amorphous Ge26Se74 was studied in r2SCAN+rVV10 (remark: a learned potential made the glass), where its electronic dielectric constant equals 6.16 and its static dielectric constant equals 8.32.
Within r2SCAN+rVV10, a-La–Si–Al–O (14.6 at.% La, 13.4 at.% Si, 9.3 at.% Al and 62.7 at.% O) (remark: a learned potential made the glass) is found to have an electronic dielectric constant of 3.15 and a static dielectric constant of 12.6.
Within r2SCAN+rVV10, amorphous Al74Si18Ba8 oxynitride with 34% N (remark: a learned potential made the glass) is found to have an electronic dielectric constant of 3.22 and a static dielectric constant of 9.44.
a-Si–La–O–N (32.5 at.% Si, 6.7 at.% La, 32.2 at.% O and 28.6 at.% N) was studied in r2SCAN+rVV10 (remark: a learned potential made the glass), where its electronic dielectric constant equals 3.45 and its static dielectric constant equals 9.99.
a-AsSbTeSe (atomic ratio As:Sb:Te:Se = 26:31:11:32) was studied in r2SCAN+rVV10 (remark: a learned potential made the glass), where its electronic dielectric constant equals 14.5 and its static dielectric constant equals 28.9.
a-Sb₂SeS was studied in r2SCAN+rVV10 (remark: a learned potential made the glass), where its electronic dielectric constant equals 12.4 and its static dielectric constant equals 35.4.
amorphous As50Ge20Se30 was studied in r2SCAN+rVV10 (remark: a learned potential made the glass), where its electronic dielectric constant equals 11.6 and its static dielectric constant equals 15.2.
a-GaGeSe (atomic ratio Ga:Ge:Se = 24:34:42) was studied in r2SCAN+rVV10 (remark: a learned potential made the glass), where its electronic dielectric constant equals 11.8 and its static dielectric constant equals 17.9.
amorphous Nb62Ti20Si7Te11 oxide was studied in r2SCAN+rVV10 (remark: a learned potential made the glass), where its electronic dielectric constant equals 4.65 and its static dielectric constant equals 24.2.
a-Hf–Y–Al–O–N (22.8 at.% Hf, 8.3 at.% Y, 6.8 at.% Al, 49.7 at.% O and 12.4 at.% N) was studied in r2SCAN+rVV10 (remark: a learned potential made the glass), where its electronic dielectric constant equals 4.55 and its static dielectric constant equals 19.6.
Within r2SCAN+rVV10, a-GeSbTeSe (atomic ratio Ge:Sb:Te:Se = 14:20:16:50) (remark: a learned potential made the glass) is found to have an electronic dielectric constant of 9.54 and a static dielectric constant of 18.6.
Within r2SCAN+rVV10, a-Zn–Ga–O (35.8 at.% Zn, 11.3 at.% Ga and 52.8 at.% O) (remark: a learned potential made the glass) is found to have an electronic dielectric constant of 3.99 and a static dielectric constant of 12.9.
Within r2SCAN+rVV10, a-Si–Mg–B–O–N (26.8 at.% Si, 8.7 at.% Mg, 3.9 at.% B, 45.4 at.% O and 15.1 at.% N) (remark: a learned potential made the glass) is found to have an electronic dielectric constant of 2.68 and a static dielectric constant of 6.28.
amorphous Al95La5 oxynitride with 50% N was studied in r2SCAN+rVV10 (remark: a learned potential made the glass), where its electronic dielectric constant equals 3.71 and its static dielectric constant equals 11.0.
a-Al–Si–O–N (32.6 at.% Al, 10.9 at.% Si, 28.3 at.% O and 28.3 at.% N) was studied in r2SCAN+rVV10 (remark: a learned potential made the glass), where its electronic dielectric constant equals 3.51 and its static dielectric constant equals 9.59.
a-Nb–Hf–La–O (16 at.% Nb, 8 at.% Hf, 8 at.% La and 68 at.% O) was studied in r2SCAN+rVV10 (remark: a learned potential made the glass), where its electronic dielectric constant equals 4.42 and its static dielectric constant equals 22.8.
Within r2SCAN+rVV10, a-Sn–Ga–Al–In–O (23.9 at.% Sn, 4.9 at.% Ga, 3.2 at.% Al, 3.2 at.% In and 64.8 at.% O) (remark: a learned potential made the glass) is found to have an electronic dielectric constant of 4.11 and a static dielectric constant of 14.2.
a-GeSiAsSe (atomic ratio Ge:Si:As:Se = 19:11:29:41) was studied in r2SCAN+rVV10 (remark: a learned potential made the glass), where its electronic dielectric constant equals 8.66 and its static dielectric constant equals 12.3.
Within r2SCAN+rVV10, a-Al–Si–O (20.6 at.% Al, 16.2 at.% Si and 63.2 at.% O) (remark: a learned potential made the glass) is found to have an electronic dielectric constant of 2.52 and a static dielectric constant of 6.22.
a-GeAsSe (atomic ratio Ge:As:Se = 35:5:60) was studied in r2SCAN+rVV10 (remark: a learned potential made the glass), where its electronic dielectric constant equals 7.26 and its static dielectric constant equals 11.1.
a-Ta–Ti–O (17.4 at.% Ta, 13.1 at.% Ti and 69.6 at.% O) was studied in r2SCAN+rVV10 (remark: a learned potential made the glass), where its electronic dielectric constant equals 4.77 and its static dielectric constant equals 24.8.
a-GeAsTeSe (atomic ratio Ge:As:Te:Se = 26:28:18:28) was studied in r2SCAN+rVV10 (remark: a learned potential made the glass), where its electronic dielectric constant equals 11.6 and its static dielectric constant equals 15.8.
a-Li–O–Ge (3.3 at.% Li, 65 at.% O and 31.7 at.% Ge) was studied in r2SCAN+rVV10 (remark: a learned potential made the glass; the cells have voids), where its electronic dielectric constant equals 2.63 and its static dielectric constant equals 6.34.
Within r2SCAN+rVV10, amorphous Si67Al33 oxynitride with 65% N (remark: a learned potential made the glass) is found to have an electronic dielectric constant of 3.62 and a static dielectric constant of 8.61.